Simulation summary

When Nb_4 on clean β-Si3N4(0001) (lowest form found, unreacted with the surface) is calculated with rev-vdW-DF2 (remark: the same calculation in r2SCAN+rVV10 missed its lab check; an atom lies within the surface; rests on an intact structure that is metastable against reacting with the surface; a cluster fell apart in this method; the surface is metastable, as it has a lower form), the −E_form per atom of the adsorbed cluster, relative to isolated adatoms (positive = stable) is -0.20 eV and the ΔE for detaching one adatom to infinite separation on the surface is 0.30 eV.
We ran r2SCAN+rVV10 on a shorted metal-ferroelectric-metal structure of Pca2_1 Hf0.5Zr0.5O2(001) with Au(110) as top and bottom electrodes (8 cation planes thick, ordered alloy, fcc Au strained to fit the film, abrupt single-domain model, polarization counted from cubic fluorite) (remark: not checked against measurements; the electrode is strained by up to 6.0%; an electrode reconstructed) and found that its electric field in the film perpendicular to the interfaces (positive in the polarisation direction) is 0.5 MV/cm.
When ferroelectric orthorhombic (Pca2_1) Hf0.5Zr0.5O2(001) sandwiched between RuAl(110) electrodes under short-circuit conditions (8 cation planes thick, ordered alloy, CsCl-type RuAl strained to fit the film, abrupt single-domain model, polarization counted from cubic fluorite, with 1/2 O added and 1/2 H added for each outermost cation at its top interface, at the top electrode) is calculated with LDA on r2SCAN+rVV10 geometries (remark: the same calculation in r2SCAN+rVV10 missed its lab check; includes any change in the interface's bonding), the switching-induced shift of the electron injection barrier (P away from minus toward the electrode) is -0.25 eV.
When the gas-phase ligand exchange NiCl2 + Si(CH3)3(N(CH3)2) → Ni(N(CH3)2)Cl + SiCl(CH3)3 is calculated with transition-state theory with Eckart tunneling on PBE0-D3(BJ)//ωB97X-D3(BJ) (remark: not checked against measurements; the pair may be trapped as a complex), the log10 of the bimolecular rate constant in cm³/(molecule·s) at 100 °C (high-pressure limit) is -18.7, the log10 of the bimolecular rate constant in cm³/(molecule·s) at 200 °C (high-pressure limit) is -17.9, the log10 of the bimolecular rate constant in cm³/(molecule·s) at 300 °C (high-pressure limit) is -17.4 and the log10 of the bimolecular rate constant in cm³/(molecule·s) at 400 °C (high-pressure limit) is -17.0.
We ran r²SCAN on Hf on Ru's site in RuTi [Pm-3m] (remark: not checked against measurements; may not be converged with the cell's size) and found that its dissolution energy of Hf with elemental bulk Hf and Ru as reference states is 3.06 eV.
When an isolated Pt adatom at the B-type step (triangular microfacet) on Al(111) is calculated with r2SCAN+rVV10 (remark: this method missed its lab check on metal adatoms; the adatom is metastable, as it's lower once it enters or rearranges the surface), the adsorption energy at the base of the step, with respect to an isolated atom (negative means binding) is -7.593 eV.
We ran r²SCAN on an O atom (bonded to 2 In and 1 Ga; to 2 In and 2 Ga without the defect; 2.49 Å from the defect) at interstitial H (charge -1; as H on metal; nearest metals Ga at 1.6 Å, In at 2.3 Å, In at 2.9 Å, In at 3.5 Å and In at 3.6 Å) in amorphous In-Ga oxide (In:Ga = 2:1) (remark: such values missed their lab check; a learned potential made the glass; usually not the lowest form at this charge; includes a lasting rearrangement of the glass) and found that its nuclear quadrupole coupling constant C_Q of ¹⁷O is 4.61 MHz and its asymmetry η_Q of the quadrupole coupling tensor is 0.27.
When Re replacing In (Re_In) in ordered In0.25Al0.75P [P-43m, No. 215] (an ordered alloy) is calculated with r²SCAN (remark: the spin is unsure), the Re local moment for q = -1 (PAW sphere) is 0.42 μB.
We ran RPBE//rev-vdW-DF2 on H2O_ad + I_ad → HI_ad + OH_ad on HfSi(210) (Si-terminated, b < c < a) (remark: not checked against measurements) and found that its ΔE of reaction with adsorbates at infinite separation is 0.79 eV.
When the reaction HfH3* + F* + H2(g) → HfH4* + HF(g) at a top Hf atom (originally bonded to 6 F) on (-111) HfF4 (1.78 nm² cell) is calculated with rev-vdW-DF2//r2SCAN+rVV10 (remark: not checked against measurements), the reaction energy of the ligand uptake step is 2.14 eV.
When BAs (F-43m) with Zn on 3.12% of the B sites (1.1×10²¹ cm⁻³) (periodic array of neutral dopants, at the undoped r2SCAN lattice, no spin-orbit coupling) is calculated with LAK on r2SCAN geometries (remark: not checked against measurements), the number of delocalised holes introduced per dopant is 1.
We ran r2SCAN+rVV10 on an anatase TiO2 supercell of 12 formula units with 4 Mg and 8 Sb substituting for Ti (lowest arrangement found, stress-free, space group Cm) (remark: not checked against measurements) and found that its mean bond distance around Sb is 1.984 Å, its smallest nearest-neighbor distance around Sb is 1.886 Å, its CN_eff(Sb) is 5.9, its maximum Sb displacement from the ideal position is 0.09 Å, its mean bond distance around Mg is 2.053 Å and its smallest nearest-neighbor distance around Mg is 1.952 Å.